Calculated properties

formula  system  theory  remark  shortest bond between an Mo atom of the adsorbate and an Mo atom of the surface [Å]  d_min(N–Mo), adsorbate N to surface Mo [Å]  length of the longest C-C bond within the adsorbed species [Å]  longest Mo-N bond length in the adsorbate [Å]  longest C-N bond length in the adsorbate [Å]
Mo((CH3)3CN)2(N(CH3)2)2 adsorbed on Mo(321) precovered with 5.4 CH3 per nm²  1.67 nm² cell  rev-vdW-DF2  the layer rearranges into a higher form than its reference, and a lower one may exist; an adsorbed state may be short-lived; the search may have missed a lower arrangement of the layer  2.51  2.06  1.55  2.18  1.52